Calculated properties

RhSrZn, slab model of the (100) surface, thickness: approx. 9 Å, indexing: ordered cell, substitution: Ru for outermost Rh
functional: r2SCAN meta-GGA
remark: doubtful
WF: 2.17 eV